Calculated properties

formula, symmetry, method, formation energy [eV/atom]
Li₅AgHg₃Sb₄, P4̄3m, r2SCAN+rVV10, -0.3
Hf₃O₄, P2₁, DFT (r2SCAN), -3.2
KTmAgO₂, R3̄m, DFT (r2SCAN), -2.2
Y₂Fe₂CoIr, C2/m, DFT (r2SCAN), -0.3
Cs₅Li₃Al₆TiF₃₀, Cm, DFT (r2SCAN), -3.7
Fe₅Be₂Si, I4/mcm, DFT (r2SCAN), -0.2
LiO3, P42nm, r2SCAN+rVV10, -0.6
AlHTe, P6₃/mmc, r2SCAN+rVV10, -0.2
Cr₆SbSe₅, P6̄2m, r2SCAN+rVV10, -0.6
Na3ZnMn2FeSc3O10, Cm, DFT (r2SCAN), -2.5
Ag₂MgGeTe₄, I4̄2m, r2SCAN+rVV10, -0.3
GeTeS, P2₁/c, r2SCAN+rVV10, -0.2
SrLa₂MnO₆, Pnma, r2SCAN+U, -3.1
Mn₂Rh₂S₅, Pbcn, r2SCAN+rVV10, -0.8
LiMn2Sn, I4/mmm, DFT (r2SCAN), -0.1
ScFe₆Ga₆, Immm, DFT (r2SCAN), -0.3